Calculated properties

r2SCAN gives the (10-11) surface plane of ordered Ba<sub>0.2</sub>Sr<sub>0.8</sub> in R-3m (10.9 Å film) a DOS near E<sub>F</sub> (about ±0.2 eV) of 1.502 states/eV per atom. r2SCAN gives the (10-10) surface of Ni2P in P-62m (15.1 Å film) a DOS near E<sub>F</sub> (about ±0.2 eV) of 0.543 states/eV per atom.